DFT results

According to HSE06 + spin-orbit coupling, electrons in the conduction band of NiMgYbH₄ (P2₁3, No. 198) has a Seebeck coefficient (1e+18 cm⁻³ doping, 900 K) of -794 μV K⁻¹, a Seebeck coefficient (1e+19 cm⁻³ doping, 900 K) of -596 μV K⁻¹, a Seebeck coefficient (1e+20 cm⁻³ doping, 900 K) of -398 μV K⁻¹ and a Seebeck coefficient (1e+21 cm⁻³ doping, 900 K) of -201 μV K⁻¹.

At the r²SCAN level, BeO (P4₂/mnm, No. 136) (600 K) shows a median mean free path of heat carriers of 30 nm, a median velocity of the phonons responsible for heat conduction of 6.4 km/s and a median heat-carrier lifetime of 4.4 ps.